Computed values

Within DFT-LDA, Co3InSn2 (P4mm) is found to have a D(E) averaged from about 0.2 eV below to about 0.2 eV above E$_{F}$ of 0.966 states/eV per atom, a spin polarization near the Fermi level of -44.50 % and a largest atomic spin magnetic moment of 1.504 μ_B.
Within TASK, rhombohedral CBrAs (R3m, No. 160) (-0.5% biaxial strain in the (0001) plane) is found to have a directionally averaged hole effective mass (harmonic mean) of 1.616 m₀.